Computed values

Within DFT (PBE), a two-dimensional crystal of VSSe (in-plane strain: +0.5%, biaxial) is found to have an average nearest-neighbour interatomic distance of 2.420 Å, a thickness t measured between outermost atomic centres of 3.085 Å, a minimum first-shell coordination distance d$_{min}$ of V of 2.371 Å and a longest V–neighbour distance in the first coordination sphere of 2.517 Å. Within DFT (r2SCAN), Ga$_{3}$N$_{2}$As [P3m1, No. 156] (under biaxial strain of +1% in the (0001) plane, other dimensions fixed) is found to have an average nearest-neighbour interatomic distance of 2.037 Å, a minimum first-shell coordination distance d$_{min}$ of N of 1.950 Å and a longest N–neighbour distance in the first coordination sphere of 2.083 Å. IrPtSi$_{2}$ [Pmn2$_{1}$, No. 31] (under biaxial strain of +2% in the (001) plane, other dimensions fixed) was studied in DFT (PBEsol), where its average nearest-neighbour interatomic distance equals 2.420 Å, its minimum first-shell coordination distance d$_{min}$ of Pt equals 2.419 Å and its longest Pt–neighbour distance in the first coordination sphere equals 3.014 Å. Within DFT (PBEsol), NiPtV [C2/c, No. 15] (under biaxial strain of +2.4% in the (001) plane, other dimensions fixed) is found to have an average nearest-neighbour interatomic distance of 2.612 Å, a minimum first-shell coordination distance d$_{min}$ of Pt of 2.613 Å and a longest Pt–neighbour distance in the first coordination sphere of 2.765 Å. Within DFT (PBE), PbCsCl$_{3}$ [Pm$\bar{3}$m, No. 221] (using the CsPbBr$_{3}$ cell parameters) is found to have an average nearest-neighbour interatomic distance of 3.252 Å and a ⟨d$_{NN}$⟩ (Cl site, 2-fold coordination) of 3.003 Å. VZr$_{2}$N [P6$_{3}$/mmc, No. 194] (using the Zr$_{2}$AlN cell parameters) was studied in DFT (PBEsol), where its average nearest-neighbour interatomic distance equals 2.443 Å and its ⟨d$_{NN}$⟩ (V site, 12-fold coordination) equals 3.075 Å. Within DFT (PBEsol), Pt$_{3}$CoSi$_{4}$ [Pm, No. 6] (under +3% shear between [010] and [001]) is found to have an average nearest-neighbour interatomic distance of 2.343 Å, a minimum first-shell coordination distance d$_{min}$ of Co of 2.287 Å and a longest Co–neighbour distance in the first coordination sphere of 2.902 Å. InCuAsCl [I2$_{1}$2$_{1}$2$_{1}$, No. 24] (under biaxial strain of +3.6% in the (001) plane, other dimensions fixed) was studied in DFT (PBEsol), where its average nearest-neighbour interatomic distance equals 2.463 Å, its minimum first-shell coordination distance d$_{min}$ of Cu equals 2.348 Å and its longest Cu–neighbour distance in the first coordination sphere equals 2.540 Å. KBr [Fm-3m] (on the lattice of KCl) was studied in DFT (PBEsol), where its average nearest-neighbour interatomic distance equals 3.124 Å and its ⟨d$_{NN}$⟩ (Br site, 6-fold coordination) equals 3.124 Å. Within DFT (PBEsol), a two-dimensional crystal of Sb (in-plane strain: +2%, biaxial) is found to have an average nearest-neighbour interatomic distance of 2.825 Å, a thickness t measured between outermost atomic centres of 2.790 Å, a minimum first-shell coordination distance d$_{min}$ of Sb of 2.825 Å and a longest Sb–neighbour distance in the first coordination sphere of 2.938 Å. Within DFT (PBE), NbIr$_{2}$RuO$_{8}$ [Cmm2, No. 35] ([001] axis strained by +1.6%, remaining dimensions unchanged) is found to have an average nearest-neighbour interatomic distance of 2.005 Å, a minimum first-shell coordination distance d$_{min}$ of Ru of 1.993 Å and a longest Ru–neighbour distance in the first coordination sphere of 2.031 Å. Within DFT (PBEsol), a two-dimensional crystal of InI (in-plane strain: +1.6%, biaxial) is found to have an average nearest-neighbour interatomic distance of 3.150 Å, a thickness t measured between outermost atomic centres of 3.386 Å, a minimum first-shell coordination distance d$_{min}$ of In of 3.150 Å and a longest In–neighbour distance in the first coordination sphere of 3.433 Å.